First-principles data

formula; case; theory; remark; result
silanol-terminated SiO2 (α-cristobalite, (101) face) with 4.9 single ≡Si–OH sites per nm²; "C atom (in C9H23HfN3; bonded to H, N and C) of the adsorbed product of the step O-Hf(NEtMe)3* + H → O-Hf(NEtMe)2(NMeCHMe)* + H2 (earlier: Hf(NEtMe)4 binds at O-H and loses NEtMe as HNEtMe), coverage 0.61 per nm²"; r²SCAN+rVV10; the product may have lower forms; "bond length d(C-H) 1.08 angstrom; bond length d(C-N) 1.37 angstrom; d(C–C) 1.48 angstrom; vertical position with respect to the top non-H surface atom prior to adsorption 2.5 angstrom"
(OH + H)/Si(100)-(2×1) (one pair per dimer, all OH on one side of the row); "C atom (in C9H24HfN3; bonded to 2 H, N and C; one of 3 alike) of the adsorbed product of the step O-H* + Hf(NEtMe)4 → O-Hf(NEtMe)3* + HNEtMe, coverage 0.85 per nm²"; r²SCAN+rVV10; the product may have lower forms; "bond length d(C-H) 1.10 angstrom; bond length d(C-N) 1.47 angstrom; d(C–C) 1.52 angstrom; vertical position with respect to the top non-H surface atom prior to adsorption 1.3 angstrom"
(2×2) phase of fcc-site O on Ir(111) at 1/4 ML coverage; "C atom (bonded to H, 2 C and Ru; one of 7 alike) of intact adsorbed Ru(EtCp)2, coverage 0.98 per nm²"; r²SCAN+rVV10; partly dissociated, with a bond stretched by over 18%; "bond length d(C-H) 1.08 angstrom; smallest bond length d(C–C) 1.42 angstrom; longest C–C bond length 1.43 angstrom; bond length d(C-Ru) 2.20 angstrom; vertical position with respect to the top non-H surface atom prior to adsorption 3.4 angstrom"
pristine CoSi2(111) terminated by a complete Si–Co–Si triple layer; "C atom (bonded to 2 H, N and C; one of 4 alike) of intact adsorbed Zr(NEtMe)4, coverage 0.91 per nm²"; r²SCAN+rVV10; -; "bond length d(C-H) 1.09 angstrom; bond length d(C-N) 1.50 angstrom; d(C–C) 1.52 angstrom; vertical position with respect to the top non-H surface atom prior to adsorption 2.5 angstrom"